Calculated properties

We ran DFT-r2SCAN on TiFe2Al5 (I4/mmm) and found that its N(E) within ~0.4 eV of E_F is 0.516 states/eV per atom, its electron spin polarization in an energy window around E_F is -44.98 % and its largest on-site spin moment is 2.452 μ_B.

When a substitutional gold impurity at the magnesium site in Ba2MgAg7 (P-4m2) (sublattice concentration 1/4) is calculated with DFT (LDA) (remark: doubtful: it includes the strain energy of another functional's geometry), the substitutional energy is 0.1 eV.

We ran EAM (force field) on the (001) surface of FeCo2Al8 (Immm) (10.6 Å film) (remark: not the ground state) and found that its γ_surf is 1.3 J/m2.

When Ca3Cu4Si2(010) surface (C2/m) (thickness t = 6.0 Å) is calculated with AM05 (remark: doubtful: it includes the strain energy of another functional's geometry), the γ_surf is 1.3 J/m2.

We ran MS-B86bl on Hf2Fe3Sn(10-10) surface (P6_3/mmc) (thickness t = 4.4 Å) and found that its net spin moment is 0.7 Bohr magnetons per atom.

When Hf3Co2Li3 (P-62m) is calculated with PBEsol+DMFT, the calculated VBM–CBM gap is 0.0 eV.

When SrPdF6(11-20) surface (R-3m) (thickness t = 3.6 Å) is calculated with SevenNet-l3i5 (machine-learned potential), the γ_surf is 0.2 J/m2.

We ran DFT (LDA) on Bi2Te2Se(010) surface (P2_1/m) (thickness t = 4.3 Å) and found that its EA is 4.8 eV.